First-principles data

At the GGA-PBEsol level, barium metatantalate in #162 (+1.5% biaxial strain in the (11-20) plane) shows a static εr of 17.5. Experiment gives BaTa2O6 (phase not stated) a static permittivity of 22 (film).